Compound	Theory	Crystal density [g/cc]	Energy relative to competing phases [meV per atom]	Cohesion energy [eV atom⁻¹]	Density of states at the Fermi level [per eV per atom]
L21 GaHfCo2	r²SCAN	11.14	-72	5.12	0.24